We ran rev-vdW-DF2 on the band of the bend of OH bonded to two Hf (the highest in wavenumber of 6 such; one mode per cell) at the reacting site after the step O-H* + TaCl5 → O-TaCl4* + HCl on hydroxylated m-HfO2(-111) surface (OH coverage: 2.3 nm⁻² terminal, 2.3 nm⁻² bridging) (1.3 nm² per periodic cell) (remark: not checked against measurements; the product may have lower forms) and found that its infrared intensity (per cell, field normal to the surface) is 0.9 km/mol.

We ran r²SCAN-D4//ωB97X-D3(BJ) on gas-phase ligand exchange between GeCl3CH2CH3 and Zn(C2H5)2 to form GeCl2(CH2CH3)2 and Zn(C2H5)Cl (remark: not checked against measurements) and found that its reaction enthalpy at 298 K is -99.1 kJ/mol.

We ran RPBE//r²SCAN+rVV10 on the etch step (*Si)3Si(OH) + H2O(g) → (*Si)2Si(OH)2 + *SiH (H2O breaking the Si-Si back bond) on OH-Si(111) (every atop Si site bearing one OH) (A_cell = 1.15 nm²) (remark: not checked against measurements) and found that its adsorption energy before reaction (negative if bound) is -0.38 eV and its reaction energy (from the separated reactants to the product) is 0.34 eV.

We ran r2SCAN on ceric oxide (Fm-3m) (CaF2-type, under uniaxial tensile stress along [100]) (remark: run without spin, though a magnetic state lies lower at the highest stress; on a k-mesh that may miss the band edges; past the first instability in r2SCAN) and found that its theoretical band gap (at 22.5% tensile strain) is 0.88 eV, its theoretical band gap (at 25% tensile strain) is 0.70 eV, its theoretical band gap (at 27.5% tensile strain) is 0.54 eV, its theoretical band gap (at 30% tensile strain) is 0.40 eV, its theoretical band gap (at 32.5% tensile strain) is 0.26 eV and its theoretical band gap (at 35% tensile strain) is 0.15 eV.

We ran r²SCAN on HSE06 geometries on the Nb-N pair (Nb_Zr–N_O) in baddeleyite (zirconium(IV) oxide) (charge +1, spin 1/2, on the O site with 3 Zr at a mean 2.09 Å, about C1 symmetry, nucleus: Zr with 6 O at 2.06 to 2.25 Å and 1 N at 2.19 Å, 2.19 Å from the atom with the most spin) (remark: this charge is never the stable one) and found that its net spin on the atom (in its Voronoi cell) is -0.001 electrons.

When the etch step *InBr2 + Br2(g) → *InBr2-Br + Br (on 1 As), where Br is shared with In (Br2 splitting its Br-Br bond; once the site has reacted with 2 Br2) on clean InAs(110) surface (1.57 nm² slab cell) is calculated with transition-state theory on r²SCAN+rVV10 (remark: not checked against measurements; a higher saddle may lie on the way; a lower path may exist; the saddle covers only a later part of the step; the saddle may be that of another motion), the log10 of the rate constant of crossing the barrier in s⁻¹ (from the start of the path, 25 °C) is 8.7, the log10 of the rate constant of crossing the barrier in s⁻¹ (from the start of the path, 250 °C) is 10.2 and the log10 of the rate constant of crossing the barrier in s⁻¹ (from the start of the path, 600 °C) is 11.1.

We ran rev-vdW-DF2//r²SCAN+rVV10 on initially bare Ru(10-10), after adsorbing 4.4 Br per nm² (0.92 nm² cell) (remark: r2SCAN+rVV10 missed its lab check on level shifts; r2SCAN+rVV10's magnetism here may be an artefact) and found that its work function is 5.22 eV and its change in work function from the unmodified surface is 0.21 eV.

When a surface O atom (bonded to Si, and to Si of the adsorbate; 0.3 Å below the adsorbate-free surface's top heavy atom) beside the adsorbed product of the step O-Si(OEt)3* → O-SiH(OEt)2* + MeCH=O (earlier: Si(OEt)4 binds at O-H and loses OEt as EtOH) on α-cristobalite SiO2(101) with 4.9 single silanols per nm² (coverage 0.61 per nm²) is calculated with r²SCAN on r²SCAN+rVV10 geometries (remark: the product may have lower forms), the Bader charge of O (ground state) is -1.63 e and the Bader charge of O (with the core hole, counting its charge) is -0.91 e.

When Sr/Hf co-substituted wurtzite GaN with cation-site fractions of 25% Sr and 25% Hf (fully relaxed, single Ga24Sr12Hf12N48 SQS) is calculated with LDA (remark: the same calculation in HSE06 missed its lab check), the theoretical band gap (counting any defect levels) is 1.1 eV.

We ran r2SCAN on a substrate-free layer, 1.35 nm thick, parallel to the (100) plane of hafnium(III) nitride (Fm-3m) (conduction along [011] at 300 K, 6 atomic planes thick) (remark: not checked against measurements) and found that its ballistic conductance per width (Fermi level shifted by -0.2 eV) is 15.8 G₀/nm, its ballistic conductance per width (Fermi level shifted by -0.1 eV) is 15.7 G₀/nm, its ballistic conductance per width (Fermi level shifted by +0.1 eV) is 16.0 G₀/nm and its ballistic conductance per width (Fermi level shifted by +0.2 eV) is 16.2 G₀/nm.

We ran r²SCAN on r²SCAN+rVV10 geometries on the reaction La-O + NH3 → La-NH2 + H-O of one molecule with one La-O bond in amorphous La2O3 (at one 2.36 Å bond picked as typical, with the attacked La bonded to 6 O, and the leaving O to 4 La at angles of 100°, 120° and 133° to the bond) (remark: not checked against measurements; a learned potential made the glass; other bonds change too; the search is unsure in glasses with a metal) and found that its energy of the molecule beside the bond before it reacts (relative to the free gas and the empty glass) is 0.54 eV.

We ran RPBE//rev-vdW-DF2 on the decomposition of adsorbed Rh(Me-amd)(CO)2 into Rh(CH3NC(CH3)NCH2)(CO)2* plus H* on rhodium ((111) facet) preloaded with 23.5 B per square nanometre (1.57 nm² cell, Me-amd: N,N'-dimethylacetamidinate) (remark: the layer has a lower arrangement that the search missed; the surface itself rearranges; the search may have missed a lower arrangement of the layer) and found that its energy of the transition state relative to the gas-phase reactant is 0.63 eV.

We ran rev-vdW-DF2 on Si2Cl6(ads) on TaSi2(10-12) (Si-term., 6.5 CH3O/nm² preadsorbed) (slab cell with a surface area of 1.53 nm²) (remark: this method missed its lab check on clean surfaces) and found that its adsorption energy (negative if bound) is -0.39 eV and its change in adsorption energy from the clean surface (positive if weaker) is 0.13 eV.

When Ga diffusing by the vacancy mechanism in Ti2AlN (P63/mmc) (substitutional on the Al site, paired with V_Al) is calculated with optB86b-vdW on r²SCAN geometries (remark: not checked against measurements; activation energies built on it missed their lab check), the migration barrier (within the (001) plane) is 0.72 eV and the top of the highest hop in which the guest moves (above the lowest guest-vacancy pair) is 0.64 eV.

When the aqueous acid–base equilibrium [MoO2(C2H3O2)(C2H4O2)(OH)(H2O)] ⇌ [MoO3(C2H3O2)(C2H4O2)]⁻ + H⁺ + H2O (ligand, in any protonation state: acetate) is calculated with ωB97M-V/SMD//B3LYP-D4 with no outer waters and a literature proton hydration energy (remark: this method missed its lab check; the method's mean absolute error on like measurements is 4.1 log units), the pKa at 25 °C is -2.7 and the standard Gibbs energy of reaction at 25 °C is -15.3 kJ/mol.

We ran HSE06 on r²SCAN geometries on a Ga atom (bonded to 4 O; 2.46 Å from the defect) at interstitial H (charge +1; as a hydroxyl; nearest metals Ga at 2.4 Å, Ga at 2.5 Å, Ga at 2.5 Å, Zn at 3.0 Å and Ga at 3.1 Å) in amorphous Ga-Zn oxide (Ga:Zn = 5:1) (remark: such values missed their lab check; a learned potential made the glass) and found that its quadrupole coupling C_Q of ⁷¹Ga is 14.2 MHz.

When an O atom (bonded to 2 Ga and 1 Zn at 1.82 to 2.09 Å) in amorphous Ga-Zn-O with Ga:Zn = 2:1 (defect-free quenched configuration #3) is calculated with r2SCAN (remark: such values missed their lab check; a learned potential made the glass), the quadrupole coupling C_Q of ¹⁷O is 5.14 MHz and the field-gradient asymmetry η is 0.59.

We ran r2SCAN on an In atom (bonded to 5 O; 3.26 Å from the defect) at an O vacancy with one H 2.7 Å away (charge -1; as H on metal; the missing O was bonded to 2 In and 1 Ga; the metals nearest to the vacant site are In at 1.5 Å, Ga at 1.7 Å, In at 2.9 Å, Zn at 3.2 Å and In at 3.3 Å) in amorphous In-Ga-Zn-O (In:Ga:Zn = 3:1:1) (remark: such values missed their lab check, which had only other elements; a learned potential made the glass; metals trap two of the electrons, and in HSE06 such forms are almost never as stable as charge +1; includes a lasting rearrangement of the glass) and found that its quadrupole coupling C_Q of ¹¹⁵In is -213 MHz and its field-gradient asymmetry η is 0.77.

We ran HSE06-D3(BJ)//r²SCAN+rVV10 on the ligand transfer O* + GeF4 → O-GeF3* + F*, which hands F to a top Zn atom (originally bonded to 3 O) on adsorbate-free wurtzite ZnO(10-10) (1.34 nm² slab cell) (remark: not checked against measurements; a higher saddle may lie on the way; the saddle covers only a later part of the step) and found that its activation barrier (from the adsorbed state) is 0.88 eV and its transition-state energy (relative to the separated reactants) is -1.64 eV.

We ran RPBE at r²SCAN's lattice on the Zr-Si pair (Zr_Y–Si_Y) in C-type yttrium sesquioxide (charge 0, C1 symmetry, local vibrational mode: the 2nd highest of 3, mainly a stretch of O-Si) (remark: its lab check passed, but had no case like this) and found that its harmonic wavenumber is 733 cm-1.

When an O atom (bonded to 4 In at 2.15 to 2.26 Å) in amorphous In-Ga-Zn-O (In:Ga:Zn = 5:1:3) (defect-free quenched configuration #6) is calculated with r2SCAN (remark: such values missed their lab check; a learned potential made the glass), the quadrupole coupling C_Q of ¹⁷O is -1.55 MHz and the field-gradient asymmetry η is 0.20.

We ran r²SCAN with a full core hole on an O atom (neighbours Ga at 1.84 Å (which has 5 O), Ga at 1.87 Å (4 O)) in amorphous In-Ga-Zn oxide (In:Ga:Zn = 2:3:1) (defect-free, quenched sample 5, 1 eV broadening, energy scale calibrated to ZnO's measured peak) (remark: such values missed their lab check; a learned potential made the glass) and found that its onset of the O K-edge absorption (where the cross-section reaches 0.25 Mb) is 531.96 eV, its centroid of the O K-edge absorption (over 528 to 548 eV) is 538.34 eV, its peak energy of the O K-edge absorption (1st of 3 peaks) is 534.3 eV, its peak energy of the O K-edge absorption (2nd of 3 peaks) is 542.2 eV and its peak energy of the O K-edge absorption (3rd of 3 peaks) is 544.4 eV.

When the 6-cation-layer free-standing (10-10) slab of hexagonal wurtzite GaN (P63mc) (2×1, bare, 1 Al for Ga per cell (33 Å²), dopants in the cation layer just beneath the outermost one) is calculated with r²SCAN on r²SCAN+rVV10 geometries (remark: the same calculation in r2SCAN+rVV10 missed its lab check), the segregation energy from the film's middle (negative if favorable) is 0.002 eV per Al.

We ran HISS on an O vacancy holding one H in amorphous In-Sb oxide (In:Sb = 5:1) (mean over sites) (remark: a learned potential made the glass; not checked against measurements; some of its traps are shallow in r2SCAN, and may ionise in a larger cell) and found that its transition level below conduction band (+1/-1) is -0.46 eV and its transition level below conduction band (+1/-1, after any downhill hop at each charge) is -0.76 eV.